First-principles data

crystal & symmetry & system & method & result \\
\hline
TiMoN₂ & P6₃/mmc, no. 194 & sheared by +1.5% between the [1-100] and [0001] axes & r2SCAN meta-GGA & mean nearest-neighbour distance 2.144 angstrom; shortest N–neighbor distance in the first coordination shell 2.139 angstrom; distance from N to its farthest first-shell neighbor 2.184 angstrom \\
Pd₆AgAl₂ & Fmmm, no. 69 & at the lattice parameters of Pd₆CuAl₂ & r2SCAN meta-GGA & mean nearest-neighbour distance 2.576 angstrom; average distance from the Ag site to its 12 nearest neighbors 2.697 angstrom \\
anti-ThCr2Si2-type Gd₂BiO₂ & - & sheared by +1.5% between the [001] and [100] axes & DFT (PBEsol) & mean nearest-neighbour distance 2.495 angstrom; shortest Gd–neighbor distance in the first coordination shell 2.242 angstrom; distance from Gd to its farthest first-shell neighbor 2.244 angstrom \\
BaScAuTe3 & Cmcm & -2.4% biaxial strain in the (001) plane, other dimensions held & HSE06 hybrid DFT & mean nearest-neighbour distance 2.880 angstrom; shortest Sc–neighbor distance in the first coordination shell 2.953 angstrom; distance from Sc to its farthest first-shell neighbor 3.014 angstrom \\
FeCoCd & P3m1, no. 156 & at the lattice parameters of FeCoIn & DFT (PBEsol) & mean nearest-neighbour distance 2.544 angstrom; average distance from the Cd site to its 14 nearest neighbors 2.780 angstrom \\
Co₉InSn₂ & P-3m1, no. 164 & at the lattice parameters of Co₉AuSn₂ & DFT (PBEsol) & mean nearest-neighbour distance 2.511 angstrom; average distance from the In site to its 14 nearest neighbors 2.694 angstrom \\
CaB₂F₈ & P-3m1, no. 164 & +1.6% biaxial strain parallel to (0001), zero out-of-plane strain & rev-vdW-DF2 & mean nearest-neighbour distance 1.489 angstrom; shortest B–neighbor distance in the first coordination shell 1.374 angstrom; distance from B to its farthest first-shell neighbor 1.433 angstrom \\
Sr₃MgFe₂O₉ & P-3m1, no. 164 & at the lattice parameters of Ba₃MgFe₂O₉ & HSE06 hybrid DFT & mean nearest-neighbour distance 2.047 angstrom; average distance from the Sr site to its 12 nearest neighbors 2.794 angstrom \\